Relaxed structures from a DFT study of an adlayer of C2H5 on Al-terminated D023-ZrAl3(110)

They can include metastable forms and reference structures, such as a clean host or a free molecule. Learned potentials proposed many of the starting structures, and made any amorphous part.

A slab (Al66C14H35Zr18), relaxed in rev-vdW-DF2 with the first 48 atoms held:
133
Lattice="12.1265 0 0 -0.2084 12.1247 0 0 0 27.5" pbc="T T F"
Al 6.063 0 6
Al 0.993 1.01 6
Al 8.05 2.021 6
Al 2.979 3.031 6
Al 10.036 4.042 6
Al 4.966 5.052 6
Al -0.104 6.062 6
Al 6.952 7.073 6
Al 1.882 8.083 6
Al 8.938 9.094 6
Al 3.869 10.104 6
Al 10.925 11.114 6
Al 3.529 0.505 7.417
Zr 10.662 1.439 7.417
Zr 5.437 2.602 7.417
Al 0.444 3.537 7.417
Al 7.502 4.546 7.417
Zr 2.508 5.481 7.417
Zr 9.41 6.644 7.417
Al 4.416 7.579 7.417
Al 11.474 8.588 7.417
Zr 6.481 9.523 7.417
Zr 1.256 10.685 7.417
Al 8.389 11.62 7.417
Al 6.063 0 8.834
Al 0.993 1.01 8.834
Al 8.05 2.021 8.834
Al 2.979 3.031 8.834
Al 10.036 4.042 8.834
Al 4.966 5.052 8.834
Al -0.104 6.062 8.834
Al 6.952 7.073 8.834
Al 1.882 8.083 8.834
Al 8.938 9.094 8.834
Al 3.869 10.104 8.834
Al 10.925 11.114 8.834
Zr 3.451 0.581 10.25
Al 10.584 1.516 10.25
Al 5.515 2.525 10.25
Zr 0.522 3.46 10.25
Zr 7.423 4.623 10.25
Al 2.43 5.558 10.25
Al 9.488 6.567 10.25
Zr 4.495 7.502 10.25
Zr 11.396 8.665 10.25
Al 6.403 9.599 10.25
Al 1.334 10.608 10.25
Zr 8.467 11.543 10.25
Al 8.044 2.022 11.529
Al 12.017 6.06 11.526
Al 3.864 10.094 11.518
Al 1.015 1.03 11.732
Al 2.978 3.025 11.725
Al 10.043 4.038 11.696
Al 4.982 5.075 11.692
Al 6.944 7.061 11.689
Al 1.871 8.077 11.689
Al 10.937 11.122 11.65
Al 5.844 12.122 11.707
Al 8.96 9.114 11.755
Zr 10.649 1.417 13.013
Zr 5.455 2.638 13.016
Zr 2.514 5.466 13.019
Zr 9.402 6.64 13.033
Zr 6.458 9.497 13.02
Zr 1.261 10.692 13.01
Al 7.506 4.58 13.31
Al 4.403 7.552 13.29
Al 11.414 8.639 13.391
Al 8.411 11.522 13.398
Al 3.434 0.646 13.454
Al 0.559 3.397 13.476
Al 8.047 2.005 14.141
Al -0.096 6.044 14.131
Al 3.872 10.153 14.124
Al 10.933 11.113 14.381
Al 4.997 5.115 14.493
Al 6.919 7.045 14.501
Al 1.879 8.073 14.532
Al 6.062 0.007 14.564
Al 10.072 4.009 14.555
Al 0.91 0.957 14.805
Al 3.103 3.079 14.816
Al 8.878 9.079 14.773
C 5.812 6.046 16.26
H 6.015 7.112 16.51
C 1.841 8.266 16.549
C 6.043 0.016 16.588
C 10.242 3.973 16.575
H 4.752 5.991 16.592
C 9.211 9.364 16.749
C 0.93 0.784 16.82
C 3.224 3.148 16.828
H 11.001 3.196 16.78
H 7.762 5.234 16.805
H 0.836 8.665 16.783
H 2.862 10.191 16.793
H 5.078 0.463 16.892
H 6.445 4.067 16.94
H 11.613 5.654 16.896
H 11.737 11.018 16.923
H 5.811 11.09 16.926
H 8.18 0.324 16.972
H 7.229 1.822 16.95
H 4.285 3.396 17.019
H 9.299 3.582 16.996
H 2.468 5.193 17.047
H 9.907 6.097 17.024
H 1.878 7.255 16.988
H 3.936 8.783 16.953
H 10.198 8.937 17.002
H 9.276 10.445 16.957
H 1.901 0.349 17.111
H 10.927 0.346 17.104
C 6.706 5.125 17.093
C 10.628 5.293 17.247
C 2.92 9.154 17.174
C 7.205 0.758 17.251
H 0.878 1.784 17.276
H 3.074 2.156 17.277
H 1.249 3.953 17.338
C 11.706 12.041 17.346
H 7.122 9.128 17.382
C 2.315 4.191 17.484
H 8.097 7.645 17.528
C 8.124 8.742 17.635
H 6.625 5.342 18.171
H 10.7 5.204 18.346
H 2.832 9.216 18.272
H 7.146 0.741 18.354
H 11.745 11.915 18.443
H 2.486 4.275 18.571
H 8.294 8.956 18.704

A slab (Al66C16H40Zr18), relaxed in rev-vdW-DF2 with the first 48 atoms held:
140
Lattice="12.1265 0 0 -0.2084 12.1247 0 0 0 27.5" pbc="T T F"
Al 6.063 0 6
Al 0.993 1.01 6
Al 8.05 2.021 6
Al 2.979 3.031 6
Al 10.036 4.042 6
Al 4.966 5.052 6
Al -0.104 6.062 6
Al 6.952 7.073 6
Al 1.882 8.083 6
Al 8.938 9.094 6
Al 3.869 10.104 6
Al 10.925 11.114 6
Al 3.529 0.505 7.417
Zr 10.662 1.439 7.417
Zr 5.437 2.602 7.417
Al 0.444 3.537 7.417
Al 7.502 4.546 7.417
Zr 2.508 5.481 7.417
Zr 9.41 6.644 7.417
Al 4.416 7.579 7.417
Al 11.474 8.588 7.417
Zr 6.481 9.523 7.417
Zr 1.256 10.685 7.417
Al 8.389 11.62 7.417
Al 6.063 0 8.834
Al 0.993 1.01 8.834
Al 8.05 2.021 8.834
Al 2.979 3.031 8.834
Al 10.036 4.042 8.834
Al 4.966 5.052 8.834
Al -0.104 6.062 8.834
Al 6.952 7.073 8.834
Al 1.882 8.083 8.834
Al 8.938 9.094 8.834
Al 3.869 10.104 8.834
Al 10.925 11.114 8.834
Zr 3.451 0.581 10.25
Al 10.584 1.516 10.25
Al 5.515 2.525 10.25
Zr 0.522 3.46 10.25
Zr 7.423 4.623 10.25
Al 2.43 5.558 10.25
Al 9.488 6.567 10.25
Zr 4.495 7.502 10.25
Zr 11.396 8.665 10.25
Al 6.403 9.599 10.25
Al 1.334 10.608 10.25
Zr 8.467 11.543 10.25
Al 6.071 0 11.505
Al 1.878 8.085 11.503
Al 6.969 7.085 11.644
Al 0.975 1 11.651
Al 8.045 2 11.683
Al 2.949 3.012 11.738
Al 10.031 4.044 11.662
Al 4.998 5.072 11.736
Al -0.1 6.087 11.682
Al 8.957 9.107 11.716
Al 3.871 10.101 11.692
Al 10.91 11.1 11.721
Zr 10.658 1.446 13.002
Zr 5.418 2.591 13.018
Zr 2.529 5.497 12.999
Zr 9.411 6.643 12.993
Zr 6.501 9.523 13.016
Zr 1.245 10.686 13.022
Al 3.447 0.565 13.399
Al 0.456 3.566 13.39
Al 7.477 4.534 13.373
Al 4.495 7.526 13.352
Al 11.35 8.699 13.433
Al 8.524 11.499 13.427
Al 1.905 8.087 14.1
Al 5.843 12.114 14.099
Al 0.96 1.028 14.369
Al 6.976 7.069 14.358
Al 8.06 1.937 14.521
Al 10.024 4.062 14.481
Al -0.065 6.133 14.525
Al 3.873 10.097 14.514
Al 2.937 3.066 14.714
Al 5.004 5.031 14.7
Al 8.926 8.992 14.8
Al 10.935 11.216 14.794
H 7.736 0.345 16.48
C 7.869 1.443 16.484
C 9.836 4.185 16.498
C 0.082 6.554 16.512
H 1.696 8.059 16.509
C 3.944 10.021 16.537
H 5.766 1.998 16.716
C 2.682 2.822 16.711
H 8.81 3.87 16.741
C 5.139 5.512 16.665
H 11.386 7.256 16.731
H 9.897 5.251 16.77
H 4.282 6.184 16.846
H 2.237 6.399 16.835
H 6.591 7.143 16.789
C 8.95 8.744 16.801
H 4.45 9.069 16.786
C 10.969 11.335 16.803
H 2.383 0.664 16.933
H 0.872 1.603 16.892
H 8.838 7.649 16.911
H 2.914 9.931 16.919
H 5.7 11.283 16.87
H 4.373 0.033 16.965
H 11.31 0.292 16.981
H 8.832 1.612 16.99
H 10.757 2.283 17.037
H 7.308 5.531 17.029
C 1.413 7.108 17.009
H 0.952 10.801 17.027
H 3.703 2.827 17.131
H 11.884 3.638 17.056
H 2.208 3.761 17.054
H 11.982 5.632 17.064
H 6.85 9.279 17.144
C 1.919 1.613 17.245
C 6.725 2.111 17.247
H 4.914 4.576 17.203
C 6.412 6.14 17.225
H 9.938 8.979 17.221
H 9.994 11.087 17.242
C 4.652 11.2 17.203
C 10.846 3.352 17.285
H 6.895 3.192 17.367
H -0.156 9.469 17.363
C -0.026 10.556 17.473
C 7.846 9.467 17.575
H 7.989 10.56 17.563
H 1.397 7.347 18.088
H 1.862 1.594 18.349
H 6.596 1.686 18.258
H 6.359 6.307 18.316
H 4.676 11.112 18.303
H 10.711 3.449 18.377
H 7.809 9.155 18.633
H 0.045 10.771 18.554

A slab (Al66C16H40Zr18), relaxed in rev-vdW-DF2 with the first 48 atoms held:
140
Lattice="12.1265 0 0 -0.2084 12.1247 0 0 0 27.5" pbc="T T F"
Al 6.063 0 6
Al 0.993 1.01 6
Al 8.05 2.021 6
Al 2.979 3.031 6
Al 10.036 4.042 6
Al 4.966 5.052 6
Al -0.104 6.062 6
Al 6.952 7.073 6
Al 1.882 8.083 6
Al 8.938 9.094 6
Al 3.869 10.104 6
Al 10.925 11.114 6
Al 3.529 0.505 7.417
Zr 10.662 1.439 7.417
Zr 5.437 2.602 7.417
Al 0.444 3.537 7.417
Al 7.502 4.546 7.417
Zr 2.508 5.481 7.417
Zr 9.41 6.644 7.417
Al 4.416 7.579 7.417
Al 11.474 8.588 7.417
Zr 6.481 9.523 7.417
Zr 1.256 10.685 7.417
Al 8.389 11.62 7.417
Al 6.063 0 8.834
Al 0.993 1.01 8.834
Al 8.05 2.021 8.834
Al 2.979 3.031 8.834
Al 10.036 4.042 8.834
Al 4.966 5.052 8.834
Al -0.104 6.062 8.834
Al 6.952 7.073 8.834
Al 1.882 8.083 8.834
Al 8.938 9.094 8.834
Al 3.869 10.104 8.834
Al 10.925 11.114 8.834
Zr 3.451 0.581 10.25
Al 10.584 1.516 10.25
Al 5.515 2.525 10.25
Zr 0.522 3.46 10.25
Zr 7.423 4.623 10.25
Al 2.43 5.558 10.25
Al 9.488 6.567 10.25
Zr 4.495 7.502 10.25
Zr 11.396 8.665 10.25
Al 6.403 9.599 10.25
Al 1.334 10.608 10.25
Zr 8.467 11.543 10.25
Al -0.101 6.055 11.497
Al 3.864 10.108 11.497
Al 1.005 1.027 11.725
Al 8.046 2.021 11.671
Al 2.964 3.015 11.724
Al 10.055 4.047 11.68
Al 4.96 5.033 11.653
Al 6.937 7.035 11.73
Al 1.884 8.084 11.689
Al 8.954 9.126 11.732
Al 10.929 11.134 11.653
Al 5.836 12.114 11.68
Zr 10.657 1.444 13.015
Zr 5.429 2.598 13.012
Zr 2.51 5.476 13.008
Zr 9.43 6.666 12.997
Zr 6.464 9.487 13.002
Zr 1.25 10.695 13.012
Al 7.537 4.549 13.323
Al 0.557 3.42 13.435
Al 4.489 7.483 13.407
Al 11.403 8.678 13.408
Al 8.356 11.609 13.352
Al 3.404 0.628 13.475
Al -0.084 6.091 14.09
Al 3.842 10.09 14.08
Al 4.995 5.006 14.376
Al 10.894 11.148 14.38
Al 8.041 2.035 14.512
Al 10.119 4.068 14.528
Al 1.882 8.082 14.508
Al 5.804 12.1 14.499
Al 7.023 6.996 14.688
Al 8.884 9.138 14.694
Al 0.894 0.978 14.808
Al 3.056 3.068 14.802
H 11.592 6.301 16.435
C 7.892 2.254 16.526
C 10.385 4.467 16.511
C 1.947 8.062 16.533
H 5.635 10.487 16.493
C 5.734 11.586 16.464
H 0.425 4.807 16.601
H 7.995 3.337 16.71
C 6.822 6.575 16.667
C 9.015 9.474 16.69
C 0.824 0.824 16.825
H 6.856 2.005 16.805
C 2.967 3.27 16.811
H 9.465 4.987 16.831
H 6.656 5.494 16.812
H 2.411 7.104 16.83
H 3.965 5.221 16.894
C 11.608 5.292 16.898
H 0.904 8.015 16.89
H 3.72 9.309 16.85
H 2.193 10.201 16.915
H 9.164 10.548 16.881
H 6.73 11.796 16.883
H 10.855 11.831 16.88
H 3.644 12.092 16.859
H 9.922 1.598 17.028
H 4.769 7.255 17.008
H 0.179 10.81 17.005
H 10.41 3.51 17.05
H 1.962 3.621 17.094
H 7.832 6.769 17.07
H 11.072 8.835 17.073
H 7.998 9.254 17.06
H 1.841 0.714 17.228
H 0.433 1.778 17.22
H 5.051 3.836 17.168
C 2.669 9.244 17.178
C 4.85 0.119 17.302
H 8.685 0.384 17.341
H 3.086 2.28 17.269
H 9.871 7.561 17.318
C 11.879 11.782 17.297
H 5.003 1.206 17.381
C 8.887 1.465 17.377
C 4.032 4.218 17.354
C 5.777 7.393 17.425
H 5.994 8.472 17.377
C 10.053 8.64 17.44
H 11.67 5.481 17.985
H 2.689 9.178 18.281
H 4.606 11.84 18.329
H 8.855 1.764 18.439
H 3.942 4.374 18.444
H 11.752 11.764 18.395
H 5.73 7.117 18.493
H 10.049 8.852 18.524

A slab (Al66C16H40Zr18), relaxed in rev-vdW-DF2 with the first 48 atoms held:
140
Lattice="12.1265 0 0 -0.2084 12.1247 0 0 0 27.5" pbc="T T F"
Al 6.063 0 6
Al 0.993 1.01 6
Al 8.05 2.021 6
Al 2.979 3.031 6
Al 10.036 4.042 6
Al 4.966 5.052 6
Al -0.104 6.062 6
Al 6.952 7.073 6
Al 1.882 8.083 6
Al 8.938 9.094 6
Al 3.869 10.104 6
Al 10.925 11.114 6
Al 3.529 0.505 7.417
Zr 10.662 1.439 7.417
Zr 5.437 2.602 7.417
Al 0.444 3.537 7.417
Al 7.502 4.546 7.417
Zr 2.508 5.481 7.417
Zr 9.41 6.644 7.417
Al 4.416 7.579 7.417
Al 11.474 8.588 7.417
Zr 6.481 9.523 7.417
Zr 1.256 10.685 7.417
Al 8.389 11.62 7.417
Al 6.063 0 8.834
Al 0.993 1.01 8.834
Al 8.05 2.021 8.834
Al 2.979 3.031 8.834
Al 10.036 4.042 8.834
Al 4.966 5.052 8.834
Al -0.104 6.062 8.834
Al 6.952 7.073 8.834
Al 1.882 8.083 8.834
Al 8.938 9.094 8.834
Al 3.869 10.104 8.834
Al 10.925 11.114 8.834
Zr 3.451 0.581 10.25
Al 10.584 1.516 10.25
Al 5.515 2.525 10.25
Zr 0.522 3.46 10.25
Zr 7.423 4.623 10.25
Al 2.43 5.558 10.25
Al 9.488 6.567 10.25
Zr 4.495 7.502 10.25
Zr 11.396 8.665 10.25
Al 6.403 9.599 10.25
Al 1.334 10.608 10.25
Zr 8.467 11.543 10.25
Al -0.099 6.059 11.485
Al 3.863 10.112 11.504
Al 1.009 1.028 11.723
Al 8.055 2.022 11.669
Al 2.968 3.015 11.727
Al 10.051 4.056 11.675
Al 4.965 5.031 11.653
Al 6.936 7.042 11.732
Al 1.878 8.082 11.696
Al 8.956 9.129 11.732
Al 10.932 11.131 11.653
Al 5.837 12.118 11.683
Zr 10.671 1.445 13.002
Zr 5.44 2.599 13.03
Zr 2.517 5.477 13.002
Zr 9.427 6.68 13.011
Zr 6.463 9.502 13.001
Zr 1.251 10.696 13.021
Al 7.53 4.56 13.338
Al 8.367 11.609 13.324
Al 0.561 3.42 13.44
Al 4.489 7.491 13.397
Al 11.402 8.686 13.409
Al 3.409 0.629 13.477
Al -0.063 6.079 14.057
Al 3.841 10.088 14.09
Al 5 5.015 14.38
Al 10.898 11.158 14.381
Al 8.064 2.014 14.501
Al 10.09 4.06 14.468
Al 1.885 8.089 14.513
Al 5.807 12.119 14.521
Al 6.995 7.039 14.681
Al 8.877 9.16 14.698
Al 0.895 0.989 14.807
Al 3.066 3.07 14.806
H 9.787 5.872 16.235
C 10.026 4.801 16.362
C 8.386 1.827 16.499
C 1.77 7.879 16.523
H 5.7 10.484 16.498
C 5.638 11.585 16.48
H 3.458 11.718 16.644
H 8.447 0.738 16.665
H 9.395 2.213 16.719
C 6.72 6.678 16.663
H 0.726 7.593 16.745
C 9.056 9.534 16.688
C 0.827 0.869 16.825
C 2.864 3.408 16.789
H 0.038 5.088 16.773
H 3.922 5.329 16.797
H 6.522 5.606 16.832
H 2.38 6.998 16.788
H 4.677 7.457 16.84
H 1.854 3.819 16.944
H 9.145 4.361 16.853
H 9.18 10.618 16.852
H 11.645 11.094 16.878
H 11.137 8.935 17.033
H 6.529 11.94 17.019
H 10.83 0.412 17.093
H 7.713 6.86 17.111
H 8.053 9.296 17.086
H 1.586 9.987 17.084
H 1.795 0.491 17.19
H 4.516 1.029 17.221
H 0.714 1.884 17.231
H 6.332 2.11 17.189
C 11.267 4.64 17.237
H 3.237 9.357 17.19
C 4.362 12.056 17.176
H 2.902 2.454 17.334
H 7.329 3.56 17.312
H 4.927 3.944 17.288
C 3.912 4.368 17.345
C 5.654 7.538 17.342
H 5.927 8.604 17.328
C 11.609 12.107 17.325
C 7.347 2.464 17.419
H 11.5 3.578 17.417
H 9.962 7.659 17.368
C 10.131 8.745 17.438
C 2.178 9.097 17.351
H 11.145 5.124 18.222
H 4.287 11.677 18.21
H 3.726 4.625 18.403
H 5.503 7.254 18.398
H 2.049 8.927 18.435
H 11.647 11.949 18.418
H 7.541 2.246 18.484
H 10.157 9.003 18.51

A slab (Al66C16H40Zr18), relaxed in rev-vdW-DF2 with the first 48 atoms held:
140
Lattice="12.1265 0 0 -0.2084 12.1247 0 0 0 27.5" pbc="T T F"
Al 6.063 0 6
Al 0.993 1.01 6
Al 8.05 2.021 6
Al 2.979 3.031 6
Al 10.036 4.042 6
Al 4.966 5.052 6
Al -0.104 6.062 6
Al 6.952 7.073 6
Al 1.882 8.083 6
Al 8.938 9.094 6
Al 3.869 10.104 6
Al 10.925 11.114 6
Al 3.529 0.505 7.417
Zr 10.662 1.439 7.417
Zr 5.437 2.602 7.417
Al 0.444 3.537 7.417
Al 7.502 4.546 7.417
Zr 2.508 5.481 7.417
Zr 9.41 6.644 7.417
Al 4.416 7.579 7.417
Al 11.474 8.588 7.417
Zr 6.481 9.523 7.417
Zr 1.256 10.685 7.417
Al 8.389 11.62 7.417
Al 6.063 0 8.834
Al 0.993 1.01 8.834
Al 8.05 2.021 8.834
Al 2.979 3.031 8.834
Al 10.036 4.042 8.834
Al 4.966 5.052 8.834
Al -0.104 6.062 8.834
Al 6.952 7.073 8.834
Al 1.882 8.083 8.834
Al 8.938 9.094 8.834
Al 3.869 10.104 8.834
Al 10.925 11.114 8.834
Zr 3.451 0.581 10.25
Al 10.584 1.516 10.25
Al 5.515 2.525 10.25
Zr 0.522 3.46 10.25
Zr 7.423 4.623 10.25
Al 2.43 5.558 10.25
Al 9.488 6.567 10.25
Zr 4.495 7.502 10.25
Zr 11.396 8.665 10.25
Al 6.403 9.599 10.25
Al 1.334 10.608 10.25
Zr 8.467 11.543 10.25
Al 6.07 0.001 11.495
Al 1.877 8.087 11.514
Al 0.974 1.002 11.649
Al 6.966 7.086 11.649
Al 8.049 1.995 11.68
Al 2.952 3.01 11.74
Al 10.027 4.045 11.662
Al 4.998 5.069 11.736
Al -0.1 6.087 11.689
Al 8.955 9.106 11.713
Al 3.87 10.113 11.694
Al 10.912 11.099 11.715
Zr 10.66 1.442 13.004
Zr 5.43 2.584 13.01
Zr 2.533 5.492 13.017
Zr 9.409 6.645 12.994
Zr 6.5 9.527 13.018
Zr 1.242 10.686 13.017
Al 3.449 0.565 13.351
Al 0.454 3.561 13.42
Al 7.474 4.537 13.36
Al 4.5 7.527 13.392
Al 11.349 8.699 13.419
Al 8.54 11.484 13.416
Al 1.905 8.095 14.113
Al 5.843 12.12 14.08
Al 0.97 1.021 14.366
Al 6.981 7.063 14.365
Al 8.055 1.927 14.512
Al 10.013 4.052 14.476
Al -0.088 6.127 14.53
Al 3.866 10.118 14.512
Al 2.93 3.065 14.708
Al 5.003 5.042 14.71
Al 8.933 8.989 14.804
Al 10.949 11.202 14.806
H 8.087 0.159 16.321
C 8.012 1.256 16.434
C 9.658 4.213 16.47
C 0.048 6.639 16.494
H 0.031 7.745 16.467
C 3.968 10.308 16.526
C 2.938 2.623 16.683
H 8.65 3.811 16.667
C 5.203 5.296 16.707
H 9.596 5.294 16.675
H 2.212 6.41 16.719
H 1.986 0.655 16.793
C 8.921 8.772 16.808
H 4.998 10.602 16.792
H 3.324 11.165 16.793
C 11.019 11.36 16.814
H 11.391 0.321 16.946
H 5.865 1.27 16.858
H 8.953 1.561 16.917
H 3.96 2.25 16.867
H 6.327 7.167 16.908
H 8.801 7.678 16.918
H 4.235 5.721 17.027
H 7.334 5.699 17.012
H 11.252 6.348 17.019
H 4.168 8.184 17.03
H 0.976 10.685 16.98
H 0.884 2.014 17.136
H 5.234 4.274 17.12
H 2.503 8.79 17.103
H 6.817 9.335 17.09
H 10.756 2.461 17.179
H 2.873 3.598 17.197
H 11.696 3.955 17.208
H 9.903 9.003 17.243
C 6.813 1.609 17.311
C 1.915 1.651 17.266
C 6.353 6.124 17.276
C 1.282 6.155 17.252
C 3.554 9.058 17.303
H 10.045 11.153 17.278
C 10.69 3.543 17.373
H 1.283 5.062 17.375
H 6.722 2.697 17.464
H 11.921 9.501 17.542
C 0.013 10.579 17.506
C 7.802 9.498 17.559
H 7.963 10.587 17.577
H 6.881 1.143 18.309
H 2.059 1.482 18.349
H 1.35 6.598 18.262
H 10.455 3.67 18.445
H 6.319 6.195 18.378
H 3.649 9.194 18.395
H 0.169 10.914 18.546
H 7.724 9.162 18.607

A slab (Al66C18H45Zr18), relaxed in rev-vdW-DF2 with the first 48 atoms held:
147
Lattice="12.1265 0 0 -0.2084 12.1247 0 0 0 27.5" pbc="T T F"
Al 6.063 0 6
Al 0.993 1.01 6
Al 8.05 2.021 6
Al 2.979 3.031 6
Al 10.036 4.042 6
Al 4.966 5.052 6
Al -0.104 6.062 6
Al 6.952 7.073 6
Al 1.882 8.083 6
Al 8.938 9.094 6
Al 3.869 10.104 6
Al 10.925 11.114 6
Al 3.529 0.505 7.417
Zr 10.662 1.439 7.417
Zr 5.437 2.602 7.417
Al 0.444 3.537 7.417
Al 7.502 4.546 7.417
Zr 2.508 5.481 7.417
Zr 9.41 6.644 7.417
Al 4.416 7.579 7.417
Al 11.474 8.588 7.417
Zr 6.481 9.523 7.417
Zr 1.256 10.685 7.417
Al 8.389 11.62 7.417
Al 6.063 0 8.834
Al 0.993 1.01 8.834
Al 8.05 2.021 8.834
Al 2.979 3.031 8.834
Al 10.036 4.042 8.834
Al 4.966 5.052 8.834
Al -0.104 6.062 8.834
Al 6.952 7.073 8.834
Al 1.882 8.083 8.834
Al 8.938 9.094 8.834
Al 3.869 10.104 8.834
Al 10.925 11.114 8.834
Zr 3.451 0.581 10.25
Al 10.584 1.516 10.25
Al 5.515 2.525 10.25
Zr 0.522 3.46 10.25
Zr 7.423 4.623 10.25
Al 2.43 5.558 10.25
Al 9.488 6.567 10.25
Zr 4.495 7.502 10.25
Zr 11.396 8.665 10.25
Al 6.403 9.599 10.25
Al 1.334 10.608 10.25
Zr 8.467 11.543 10.25
Al 10.02 4.032 11.504
Al 3.871 10.101 11.498
Al 1.003 1.026 11.727
Al 8.04 2.017 11.67
Al 2.974 3.028 11.715
Al 4.978 5.057 11.693
Al -0.098 6.034 11.685
Al 6.919 7.07 11.75
Al 1.913 8.069 11.687
Al 8.936 9.119 11.716
Al 10.907 11.094 11.68
Al 5.834 12.114 11.68
Zr 10.66 1.432 13.008
Zr 5.416 2.623 13.011
Zr 2.54 5.462 13.007
Zr 9.396 6.64 13.025
Zr 1.242 10.683 13.017
Zr 6.465 9.517 13.1
Al 7.47 4.537 13.241
Al 4.423 7.516 13.242
Al 11.584 8.486 13.276
Al 8.356 11.642 13.334
Al 3.379 0.665 13.473
Al 0.597 3.415 13.453
Al 10.076 4.03 14.098
Al 3.801 10.155 14.082
Al 10.903 11.077 14.415
Al 5.986 0.049 14.509
Al 8.034 2.085 14.521
Al 12.019 5.972 14.539
Al 9.188 9 14.48
Al 5.05 5.092 14.565
Al 1.929 8.108 14.553
Al 7.06 7.035 14.707
Al 0.858 0.906 14.843
Al 3.068 3.133 14.833
H 6.446 9.586 15.499
C 6.43 8.55 15.931
H 5.363 8.367 16.114
C 9.874 10.058 16.169
H 3.62 7.863 16.302
H 10.259 11.093 16.343
H 6.382 4.382 16.4
C 6.143 5.461 16.359
H 7.186 5.865 16.437
C 8.201 2.401 16.524
C 2.533 7.754 16.462
H 8.842 10.219 16.528
C 5.638 11.996 16.528
H 8.492 3.46 16.638
C 11.99 5.752 16.556
H 2.388 6.677 16.646
H 11.693 8.99 16.659
H 4.399 10.195 16.743
H 3.479 11.71 16.747
H 10.19 1.526 16.759
C 2.914 3.47 16.816
H 10.674 4.019 16.779
H 3.038 4.568 16.835
H 0.773 5.185 16.808
H 5.848 0.897 16.923
C 0.979 0.996 16.857
H 9.828 5.578 16.891
H 6.574 11.533 16.889
H 7.204 2.316 16.986
H -0.009 6.748 17.004
H 2.042 1.14 17.084
C 10.767 5.057 17.15
H 10.232 8.09 17.057
C 10.672 9.098 17.05
C 4.425 11.248 17.076
H 0.47 1.919 17.182
H 1.891 3.302 17.175
H 8.219 8.274 17.228
H 0.525 10.967 17.207
H 8.864 0.457 17.259
C 9.202 1.505 17.251
C 7.172 8.6 17.285
H 4.964 2.955 17.414
H 2.171 9.645 17.512
C 5.376 5.879 17.617
H 5.004 6.909 17.571
C 2.124 8.562 17.691
H 7.157 9.607 17.734
C 0.255 11.93 17.665
H 3.773 1.72 17.818
C 3.926 2.807 17.753
H 4.5 5.244 17.775
H 11.288 11.956 17.78
H 6.687 7.931 18.005
H 1.102 8.326 18.02
H 10.742 9.45 18.093
H 4.404 11.221 18.181
H 9.35 1.808 18.303
H 10.814 4.986 18.252
H 6.011 5.782 18.514
H 2.787 8.345 18.549
H 0.676 11.925 18.687
H 3.861 3.2 18.783
